At the r2SCAN+rVV10 level, a surface Ni atom (bonded to 4 Si, and to C of the adsorbate; 0.3 Å above the adsorbate-free surface's top heavy atom; one of 2 alike) beside intact adsorbed dicobalt hexacarbonyl tert-butylacetylene on clean NiSi(010) surface (indexed in Pnma with b as the shortest axis) (surface concentration Γ = 0.44 nm⁻²) (remark: the thin slab distorts; the surface is metastable, as it has a lower form; partly dissociated, with a bond stretched by over 18%; a bond of the surface opens) shows a shortest bond length Ni-Si of 2.34 Å, a longest bond length Ni-Si of 2.43 Å and a bond length Ni-C (to the adsorbate) of 1.98 Å.

According to optB86b-vdW, a bilayer of ZrSSe (Se-Zr-S from the bottom) on GaSe midway between AbbA BcA and AbbA CaB stacking (sites lettered from the bottom, anions in capitals, strained to a common lattice) (remark: not checked against measurements) has an electrostatic potential step (vacuum above minus below) of -35.3 mV.

At the r2SCAN with a full core hole level, an O atom (of a hydroxyl; neighbours Zn at 2.01 Å (which has 4 O), In at 2.27 Å (5 O), In at 2.62 Å (7 O); H at 0.970 Å; 0.97 Å from the defect) at interstitial H (charge +1; as a hydroxyl; nearest metals Zn at 2.4 Å, In at 2.7 Å, In at 2.8 Å, Zn at 2.9 Å and Ga at 3.2 Å) in amorphous InGaZnO_x (In/Ga/Zn molar ratio 1/4/1) (broadening of 1 eV, energy axis shifted so the ZnO peak matches experiment) (remark: such values missed their lab check; a learned potential made the glass) shows an onset of the O K-edge absorption (where the cross-section reaches 0.25 Mb) of 533.32 eV, a centroid of the O K-edge absorption (over 528 to 548 eV) of 538.91 eV, a peak energy of the O K-edge absorption (1st of 2 peaks) of 535.5 eV and a peak energy of the O K-edge absorption (2nd of 2 peaks) of 538.7 eV.

According to PBEsol ΔSCF on HSE06 geometries, a Zr atom (bonded to 5 O at 2.09 to 2.22 Å and 1 Al at 3.03 Å; 2.0 Å from the defect's centre; 0.9 Å into the amorphous ZrO2 from the interface) at an O vacancy (charge -1; spin moment 1 μB; 0.1 Å into the amorphous Al2O3 from the interface) in a stack of all-amorphous ZrO2-on-Al2O3 stack (remark: atoms' shifts narrowly missed their lab check; one small model of the interface; the mean of any spin-split line) has a core-level Zr 3d binding-energy shift (relative to the same atom without the defect) of -1.46 eV.

At the HSE06 on r2SCAN geometries level, an O atom (bonded to 1 Ga and 2 Zn at 1.81 to 1.96 Å) in amorphous GaZnO_x (Ga/Zn = 5/1) (sample 6, generated by quenching, no defect introduced) (remark: such values missed their lab check; a learned potential made the glass) shows a quadrupole coupling C_Q of ¹⁷O of 5.48 MHz.

According to DFT-HSE06, the point defect W_Ga in IGZO [P2/m, monoclinic] (Ga and Zn ordered in rows, charge +2, spin 1/2, about Cs symmetry, nucleus: O with 1 W at 1.86 Å and 2 Zn at 2.06 Å, 1.86 Å from the atom with the most spin) (remark: sensitive to the k-mesh) has a principal ¹⁷O hyperfine value (smallest in size) of 9.15 MHz, a principal ¹⁷O hyperfine value (middle in size) of 9.92 MHz, a principal ¹⁷O hyperfine value (largest in size) of -27.6 MHz and a core-polarization part of the isotropic ¹⁷O hyperfine coupling of 7.07 MHz.

At the ωB97M-V/SMD//B3LYP-D4 with no outer waters level, the aqueous conversion of [Fe(C2H4NO2)(OH)(H2O)3] (octahedral, quintet, ligand bound by 1 amine N and 1 carboxyl O) to [Fe(C2H4NO2)(OH)(H2O)] (tetrahedral, quintet, ligand bound by 1 amine N and 1 carboxyl O) (balanced by liquid water; ligand, in any protonation state: glycinate) (remark: not checked against measurements) shows a standard Gibbs energy change at 25 °C of 7.8 kJ/mol.

At the DFT-HSE06 level, a Hf atom (bonded to 5 O at 1.87 to 2.17 Å; 2.2 Å from the defect's centre; 0.4 Å into the amorphous SiO2 from the SiO2/HfO2 interface nearest the channel's upper face) at an O vacancy (charge +2; 1.5 Å into the amorphous HfO2 from the SiO2/HfO2 interface nearest the channel's upper face) in a stack of HfO2 on Si(110) with an interfacial SiO2 layer (remark: one small model of the interface) shows an intrinsic-atomic-orbital (IAO) charge of Hf (ground state) of 1.69 e.

At the r2SCAN-D4//ωB97X-D3(BJ) level, the gas-phase ion-pair formation e⁻ + Mg(NMe2)(OH) → Mg(OH)⁻ + NMe2⁺ (rearranged) + e⁻ (remark: not checked against measurements) shows a thermochemical threshold energy at 0 K of 7.53 eV.

According to optB88-vdW//rev-vdW-DF2, adsorbed SiHI2 on the Si-terminated (110) surface of Mo3Si at a preadsorbed Si coverage of 11.8 atoms nm⁻² (simulation cell of 1.35 nm² in the surface plane) (remark: the same calculation in rev-vdW-DF2 missed its lab check on clean surfaces) has a formation energy (against HI(g), SiH4(g) and H2(g)) of -2.46 eV.

At the PBEsol at r2SCAN's lattice level, P on Si's site next to Ti on Si's site in 4H-SiC [P63mc] (4H polytype, charge 0, C1 symmetry) shows a mean distance from P to 2 C neighbours (for the defect's P) of 1.797 Å.

At the DFT (LDA) level, perovskite BaZrO3 with 1 Bi for Ba and 1 K for Ba in 8 formula units (lowest arrangement found, stress-free, space group Pm, pseudocubic axes a ≤ b ≤ c, single domain at 0 K and fixed strain) (remark: the same calculation in r2SCAN+rVV10 missed its lab check; the cell is polar, so this may be a frozen ferroelectric's response) shows a lowest principal static permittivity of 35.0, a middle principal static permittivity of 41.8 and a highest principal static permittivity of 48.0.

According to DFT-HSE06, Ti_Al-O_N in aluminum nitride (charge +1, spin 1/2, about Cs symmetry, nucleus: N with 3 Al at 1.88 to 1.89 Å and 1 Ti at 2.07 Å, 2.07 Å from the atom with the most spin) has a net p spin on the atom (in its PAW sphere) of 0.004 electrons.

At the DD-r2SCAN level, V_Ga-Ti_Ga in monoclinic gallium oxide (energetically preferred configuration in each charge state) (remark: its two charges lie on unlike sites or axes; not checked against measurements) shows a transition level above valence band (0/-2) of 2.59 eV, a pressure coefficient of the transition level's height above the valence band (0/-2) of 18 meV/GPa and a pressure coefficient of the transition level's depth below the conduction band (0/-2) of 27 meV/GPa.

At the rev-vdW-DF2 level, the saddle-point configuration for an inward O hop at the (Co,Si)-terminated CoSi2(110) surface (1.2 O/nm², most stable subsurface site at depth ≤ 2.15 Å ↔ most stable site at depth 2.15–4.3 Å) shows a vibrational frequency of O in the fixed host (lower of two modes across the path) of 382 cm⁻¹ and a vibrational frequency of O in the fixed host (higher of two modes across the path) of 662 cm⁻¹.

At the r2SCAN ΔSCF on r2SCAN+rVV10 geometries level, a C atom (in CH3Al; bonded to 3 H and Al) of the adsorbed product of the step AlMe2* → AlMe* + Me* (earlier: AlMe3 monomer dissociates at its bond to Me) on clean Ta(110) surface (surface concentration Γ = 0.81 nm⁻²) (remark: not checked against measurements; the product may have lower forms; a charge-transfer final state, so the main line may lie higher) shows a core-level C 1s binding-energy shift (relative to C bonded to 3 H and Al in gaseous AlMe3, after adding the adsorbate-free surface's work function) of -1.14 eV and a final-state (screening) part of the C 1s shift (relative to C bonded to 3 H and Al in gaseous AlMe3, after adding the adsorbate-free surface's work function) of -2.10 eV.

At the ωB97X-D3(BJ) level, the reactant complex of the gas-phase protolysis MoCl4 + H2O2 → Mo(OOH)Cl3 + HCl (triplet) shows a Mo-Cl distance (bond that the reaction breaks) of 2.26 Å, a Mo-Cl Mayer bond order (bond that the reaction breaks) of 1.00, a H-O distance (bond that the reaction breaks) of 0.98 Å, a H-O Mayer bond order (bond that the reaction breaks) of 0.94, a Mo-O distance (bond that the reaction forms) of 2.30 Å and a Mo-O Mayer bond order (bond that the reaction forms) of 0.31.

According to DFT-r2SCAN, a Ga atom (bonded to 4 O; 3.44 Å from the defect) at an O vacancy holding one H (charge -1; as H on metal; the missing O was bonded to 2 In, 1 Ga and 1 Zn; nearest metals Ga at 2.1 Å, In at 2.2 Å, Zn at 2.2 Å, In at 2.4 Å and Zn at 3.2 Å) in amorphous InGaZnO_x (In/Ga/Zn molar ratio 1/3/2) (remark: such values missed their lab check; a learned potential made the glass; it may ionize in a larger cell; metals trap two of the electrons, and in HSE06 such forms are almost never as stable as charge +1) has a quadrupole coupling C_Q of ⁷¹Ga of 14.3 MHz and a field-gradient asymmetry η of 0.60.

At the DFT-r2SCAN level, an O atom (bonded to 2 In and 1 Ga at 1.78 to 2.22 Å) in amorphous InGaO_x (In/Ga = 2/1) (sample 7, generated by quenching, no defect introduced) (remark: such values missed their lab check; a learned potential made the glass) shows a quadrupole coupling C_Q of ¹⁷O of 5.56 MHz and a field-gradient asymmetry η of 0.60.

At the HSE06-D3(BJ)//r2SCAN+rVV10 level, the etch step *Ga + *NH + HF(g) + H2O(g) → *Ga-F + *NH-H + H2O(g) (HF splitting its H-F bond over Ga and NH, with H2O as the proton's relay) on GaN(10-10), with one NH2 on each top Ga and one H on each top N (0.99 nm² cell) (remark: not checked against measurements; a lower path may exist) shows an activation barrier (from the adsorbed state) of 2.69 eV, a transition-state energy (relative to the separated reactants) of 1.24 eV and a reverse barrier (from the adsorbed products) of 0.28 eV.

At the rev-vdW-DF2 level, the reaction CH2OH* → HCHO* + H* on Rh(100) (remark: not checked against measurements) shows a reaction energy (each species adsorbed separately) of -0.49 eV.

According to DFT-PBEsol, the band of the bend of CH bonded to two C and Co (the 6th highest in wavenumber of 6 such; 4 modes per cell) at the reacting site after the step CoCp(CO)2 → Co(C5H5)(CO)* + CO* on clean Ir(111) surface (lateral cell size 1.0 nm²) (remark: such values missed their lab check in r2SCAN+rVV10; the product may have lower forms) has a harmonic wavenumber (intensity-weighted mean) of 821 cm-1.

At the PBE0-D3(BJ) on r2SCAN+rVV10 geometries level, the reaction Si-O + H2 → Si-H + H-O of one molecule with one Si-O bond in amorphous-phase Al2SiO5 (breaking one 1.61 Å bond picked to give a low-energy product, where the target Si has 4 bonds to O and the outgoing O has 1 to Si and 1 to Al, meeting at 113°) (remark: barely checked against measurements; a learned potential made the glass; other bonds change too; probably about 0.2 eV too low, to judge by coupled cluster on molecules; the search is unsure in glasses with a metal; the highest of 2 saddles) shows a transition-state energy (relative to the free gas and the empty glass) of 1.63 eV and an activation barrier (from the molecule's lowest state beside the bond) of 1.84 eV.

According to DFT-r2SCAN, amorphous LaAlO3 with one added Ir atom (charge state +3, averaged over the lowest-energy site in each cell) (remark: this method missed its lab check; a learned potential made the glass) has a distance from Ir to its nearest atom of 1.94 Å.